compound & space group & system & theory & remark & result \\
\hline
monoclinic CuCaF$_{4}$ & P2$_{1}$/c & - & PBEsol & without LO-TO splitting & top optical phonon 487 cm-1 \\
monoclinic Hf$_{2}$In$_{2}$O$_{7}$ & C2/m & - & DD-r2SCANH & - & theoretical smallest direct gap 5.544 eV \\
monoclinic AlInSc$_{2}$N$_{4}$ & P2/m & - & PET-OMAD-S (machine-learned potential) & - & volume 11 Å³/atom \\
CdZn2Se2S & Cc & - & r2SCAN & - & volume 24 Å³/atom \\
rhombohedral AlGa$_{7}$As$_{7}$P & R3m & - & PET-MAD-S 1.6+D3(BJ) (machine-learned potential) & - & bulk modulus 68 GPa \\
ZrCu2Ge2 & I4/mmm & - & OFR2 & - & volume 15 Å³/atom \\
tetragonal V$_{2}$TiScP$_{2}$ & I4mm & keeping the ScZrV$_{2}$P$_{2}$ lattice & PBEsol & without LO-TO splitting & top optical phonon 363 cm-1 \\
trigonal RuInKH$_{6}$ & P312 & - & mTASK & - & mean electron mass 0.85 m_e \\